DFT results

BaGaMg2 (#63) by r²SCAN -> atomic volume 29.4 Å³/atom